First-principles data

According to r²SCAN, La2YbPdPt2Sn3 in Amm2 has a number of 5s electrons per tin atom in filled states of 1.3, an E_F-referenced center of mass of the occupied Sn 5s partial DOS of -7.57 eV, a number of 5p electrons per tin atom in filled states of 2.7 and an E_F-referenced center of mass of the occupied Sn 5p partial DOS of -2.77 eV.
According to r²SCAN, Zr2CuAuGa2 in P3m1 has a number of 4s electrons per gallium atom in filled states of 1.2, an E_F-referenced center of mass of the occupied Ga 4s partial DOS of -6.98 eV, a number of 4p electrons per gallium atom in filled states of 2.6 and an E_F-referenced center of mass of the occupied Ga 4p partial DOS of -2.88 eV.
At the r²SCAN level, La2Fe2Al in P4/mbm shows a number of 5d electrons per lanthanum atom in filled states of 2.5, an E_F-referenced center of mass of the occupied La 5d partial DOS of -1.93 eV, a number of 4f electrons per lanthanum atom in filled states of 0.2, an E_F-referenced center of mass of the occupied La 4f partial DOS of -1.20 eV, a number of 3d electrons per iron atom in filled states of 6.7 and an E_F-referenced center of mass of the occupied Fe 3d partial DOS of -2.36 eV.
At the r²SCAN level, La4AgGeN in Cmcm shows a number of 5d electrons per lanthanum atom in filled states of 1.9, an E_F-referenced center of mass of the occupied La 5d partial DOS of -1.74 eV, a number of 4f electrons per lanthanum atom in filled states of 0.2, an E_F-referenced center of mass of the occupied La 4f partial DOS of -1.81 eV, a number of 4d electrons per silver atom in filled states of 9.7 and an E_F-referenced center of mass of the occupied Ag 4d partial DOS of -5.05 eV.
According to r2SCAN+rVV10, SrS2 in C2/c has a number of 3p electrons per sulfur atom in filled states of 4.8 and a centre of gravity of the occupied S 3p states with respect to the top of the valence band of -2.55 eV.
According to r²SCAN, Pd3AuBi in P2_1/m has a number of 4d electrons per palladium atom in filled states of 9.4, an E_F-referenced center of mass of the occupied Pd 4d partial DOS of -2.48 eV, a number of 5d electrons per gold atom in filled states of 9.7, an E_F-referenced center of mass of the occupied Au 5d partial DOS of -4.29 eV, a number of 6s electrons per bismuth atom in filled states of 1.8 and an E_F-referenced center of mass of the occupied Bi 6s partial DOS of -11.14 eV.
At the r²SCAN level, V4W2Ga3C3 in C2/c shows a number of 3d electrons per vanadium atom in filled states of 3.9, an E_F-referenced center of mass of the occupied V 3d partial DOS of -2.78 eV, a number of 5d electrons per tungsten atom in filled states of 4.9, an E_F-referenced center of mass of the occupied W 5d partial DOS of -3.97 eV, a number of 4s electrons per gallium atom in filled states of 1.1 and an E_F-referenced center of mass of the occupied Ga 4s partial DOS of -7.00 eV.
At the r2SCAN+rVV10 level, Rb8Sb2S in Immm shows a number of 3p electrons per sulfur atom in filled states of 5.4 and a centre of gravity of the occupied S 3p states with respect to the top of the valence band of -1.91 eV.
At the r²SCAN level, Sc5Al2Te2 in Cmce shows a number of 5p electrons per tellurium atom in filled states of 4.6 and an E_F-referenced center of mass of the occupied Te 5p partial DOS of -4.26 eV.
According to r²SCAN, La2Mg6In3 in P-62m has a number of 5d electrons per lanthanum atom in filled states of 2.3, an E_F-referenced center of mass of the occupied La 5d partial DOS of -1.44 eV, a number of 4f electrons per lanthanum atom in filled states of 0.1, an E_F-referenced center of mass of the occupied La 4f partial DOS of -0.87 eV, a number of 5s electrons per indium atom in filled states of 1.5 and an E_F-referenced center of mass of the occupied In 5s partial DOS of -5.58 eV.
According to r²SCAN, LaPt2In2 in I4/mmm has a number of 5s electrons per indium atom in filled states of 1.1, an E_F-referenced center of mass of the occupied In 5s partial DOS of -6.12 eV, a number of 5p electrons per indium atom in filled states of 2.1 and an E_F-referenced center of mass of the occupied In 5p partial DOS of -3.55 eV.
According to r²SCAN, Ba3Pd2Au4 in C2/m has a number of 5p electrons per barium atom in filled states of 6.0, an E_F-referenced center of mass of the occupied Ba 5p partial DOS of -13.71 eV, a number of 4d electrons per palladium atom in filled states of 9.6, an E_F-referenced center of mass of the occupied Pd 4d partial DOS of -2.19 eV, a number of 5d electrons per gold atom in filled states of 9.8 and an E_F-referenced center of mass of the occupied Au 5d partial DOS of -4.35 eV.
At the r²SCAN level, V3Co2Pt2 in Cmmm shows a number of 3d electrons per vanadium atom in filled states of 3.9, an E_F-referenced center of mass of the occupied V 3d partial DOS of -1.97 eV, a number of 3d electrons per cobalt atom in filled states of 7.8, an E_F-referenced center of mass of the occupied Co 3d partial DOS of -2.55 eV, a number of 5d electrons per platinum atom in filled states of 8.9 and an E_F-referenced center of mass of the occupied Pt 5d partial DOS of -4.15 eV.
At the r²SCAN level, Ca2BiSbO6 in P2_1/m shows a number of 5p electrons per antimony atom in filled states of 1.1, a centre of gravity of the occupied Sb 5p states with respect to the top of the valence band of -5.85 eV, a number of 2p electrons per oxygen atom in filled states of 5.2 and a centre of gravity of the occupied O 2p states with respect to the top of the valence band of -3.57 eV.
At the r2SCAN+rVV10 level, SbNS2Cl8 in P2_1/c shows a number of 5s electrons per antimony atom in filled states of 1.3, a centre of gravity of the occupied Sb 5s states with respect to the top of the valence band of -10.31 eV, a number of 5p electrons per antimony atom in filled states of 1.4, a centre of gravity of the occupied Sb 5p states with respect to the top of the valence band of -4.12 eV, a number of 2p electrons per nitrogen atom in filled states of 3.2 and a centre of gravity of the occupied N 2p states with respect to the top of the valence band of -4.45 eV.
At the r²SCAN level, La2O2Se (lanthanum oxyselenide) in I4/mmm shows a number of 4p electrons per selenium atom in filled states of 4.8 and a centre of gravity of the occupied Se 4p states with respect to the top of the valence band of -1.06 eV.
According to r2SCAN+rVV10, C15H13NO2 in P-1 has a number of 2p electrons per carbon atom in filled states of 2.8, a centre of gravity of the occupied C 2p states with respect to the top of the valence band of -4.90 eV, a number of 1s electrons per hydrogen atom in filled states of 0.7, a centre of gravity of the occupied H 1s states with respect to the top of the valence band of -5.78 eV, a number of 2p electrons per oxygen atom in filled states of 4.4 and a centre of gravity of the occupied O 2p states with respect to the top of the valence band of -3.91 eV.
According to r²SCAN, CrCoGe in Pnma has a number of 3d electrons per chromium atom in filled states of 5.0, a centre of gravity of the occupied Cr 3d states with respect to the top of the valence band of -2.22 eV, a number of 3d electrons per cobalt atom in filled states of 8.0, a centre of gravity of the occupied Co 3d states with respect to the top of the valence band of -2.02 eV, a number of 4s electrons per germanium atom in filled states of 1.4 and a centre of gravity of the occupied Ge 4s states with respect to the top of the valence band of -9.73 eV.
At the r²SCAN level, Cu2(SO4)3 in C2/c shows a number of 3d electrons per copper atom in filled states of 9.1, a centre of gravity of the occupied Cu 3d states with respect to the top of the valence band of -2.18 eV, a number of 3p electrons per sulfur atom in filled states of 1.2, a centre of gravity of the occupied S 3p states with respect to the top of the valence band of -6.04 eV, a number of 2p electrons per oxygen atom in filled states of 4.8 and a centre of gravity of the occupied O 2p states with respect to the top of the valence band of -2.99 eV.
According to r2SCAN+rVV10, BaZr2Bi2 in I4/mmm has a number of 5p electrons per barium atom in filled states of 6.0, an E_F-referenced center of mass of the occupied Ba 5p partial DOS of -14.04 eV, a number of 4d electrons per zirconium atom in filled states of 3.1, an E_F-referenced center of mass of the occupied Zr 4d partial DOS of -1.44 eV, a number of 6s electrons per bismuth atom in filled states of 1.7 and an E_F-referenced center of mass of the occupied Bi 6s partial DOS of -10.89 eV.
At the r²SCAN level, ZrTi4Pd5 in P4/mmm shows a number of 4d electrons per zirconium atom in filled states of 3.1, an E_F-referenced center of mass of the occupied Zr 4d partial DOS of -1.98 eV, a number of 3d electrons per titanium atom in filled states of 2.8, an E_F-referenced center of mass of the occupied Ti 3d partial DOS of -1.84 eV, a number of 4d electrons per palladium atom in filled states of 9.2 and an E_F-referenced center of mass of the occupied Pd 4d partial DOS of -3.82 eV.
According to r2SCAN+rVV10, GeSb2Te4 in R3m has a number of 4s electrons per germanium atom in filled states of 1.8, a centre of gravity of the occupied Ge 4s states with respect to the top of the valence band of -7.67 eV, a number of 4p electrons per germanium atom in filled states of 2.3, a number of 5s electrons per antimony atom in filled states of 1.9, a centre of gravity of the occupied Sb 5s states with respect to the top of the valence band of -9.39 eV and a number of 5p electrons per antimony atom in filled states of 2.8.
At the r²SCAN level, YNi2Cu3 in P6/mmm shows a number of 4d electrons per yttrium atom in filled states of 2.2, an E_F-referenced center of mass of the occupied Y 4d partial DOS of -2.89 eV, a number of 3d electrons per nickel atom in filled states of 9.0, an E_F-referenced center of mass of the occupied Ni 3d partial DOS of -1.59 eV, a number of 3d electrons per copper atom in filled states of 9.7 and an E_F-referenced center of mass of the occupied Cu 3d partial DOS of -3.32 eV.
According to r²SCAN, CsRaSiO3(OH) in P2_1 has a number of 2p electrons per oxygen atom in filled states of 5.3 and a centre of gravity of the occupied O 2p states with respect to the top of the valence band of -1.99 eV.
At the r2SCAN+rVV10 level, C9H7ClN2S2 in P2_1 shows a number of 2p electrons per carbon atom in filled states of 2.7, a centre of gravity of the occupied C 2p states with respect to the top of the valence band of -5.42 eV, a number of 1s electrons per hydrogen atom in filled states of 0.7, a centre of gravity of the occupied H 1s states with respect to the top of the valence band of -6.10 eV, a number of 2p electrons per nitrogen atom in filled states of 3.5 and a centre of gravity of the occupied N 2p states with respect to the top of the valence band of -3.85 eV.
At the r2SCAN+rVV10 level, NiPTe in Pbcn shows a number of 5p electrons per tellurium atom in filled states of 4.2 and an E_F-referenced center of mass of the occupied Te 5p partial DOS of -4.03 eV.
At the r²SCAN level, Nb6Ru5Ir in Cm shows a number of 4d electrons per niobium atom in filled states of 4.1, an E_F-referenced center of mass of the occupied Nb 4d partial DOS of -2.87 eV, a number of 4d electrons per ruthenium atom in filled states of 7.3, an E_F-referenced center of mass of the occupied Ru 4d partial DOS of -2.83 eV, a number of 5d electrons per iridium atom in filled states of 7.8 and an E_F-referenced center of mass of the occupied Ir 5d partial DOS of -3.55 eV.
At the r²SCAN level, Y3Ir2PtZn3 in P-62m shows a number of 4d electrons per yttrium atom in filled states of 2.2, an E_F-referenced center of mass of the occupied Y 4d partial DOS of -2.82 eV, a number of 5d electrons per iridium atom in filled states of 8.3, an E_F-referenced center of mass of the occupied Ir 5d partial DOS of -2.48 eV, a number of 5d electrons per platinum atom in filled states of 9.3 and an E_F-referenced center of mass of the occupied Pt 5d partial DOS of -3.48 eV.
At the r2SCAN+U level, AcMoO4 in I41/a shows a number of 6d electrons per actinium atom in filled states of 1.0, a centre of gravity of the occupied Ac 6d states with respect to the top of the valence band of -4.97 eV, a number of 5f electrons per actinium atom in filled states of 0.4, a centre of gravity of the occupied Ac 5f states with respect to the top of the valence band of -4.35 eV, a number of 4d electrons per molybdenum atom in filled states of 3.6 and a centre of gravity of the occupied Mo 4d states with respect to the top of the valence band of -5.33 eV.
According to r²SCAN, LaAg2Al in Pnma has a number of 3p electrons per aluminum atom in filled states of 2.5 and an E_F-referenced center of mass of the occupied Al 3p partial DOS of -2.24 eV.
According to r2SCAN+rVV10, HoTe3 (holmium tritelluride) in Cmcm has a number of 5d electrons per holmium atom in filled states of 2.0, a number of 5s electrons per tellurium atom in filled states of 1.8, an E_F-referenced center of mass of the occupied Te 5s partial DOS of -11.21 eV, a number of 5p electrons per tellurium atom in filled states of 4.2 and an E_F-referenced center of mass of the occupied Te 5p partial DOS of -2.85 eV.
According to r²SCAN, Zn4MnSe5 in P3m1 has a number of 3d electrons per zinc atom in filled states of 10, a centre of gravity of the occupied Zn 3d states with respect to the top of the valence band of -6.77 eV, a number of 3d electrons per manganese atom in filled states of 5.3, a centre of gravity of the occupied Mn 3d states with respect to the top of the valence band of -2.75 eV, a number of 4p electrons per selenium atom in filled states of 5.2 and a centre of gravity of the occupied Se 4p states with respect to the top of the valence band of -2.83 eV.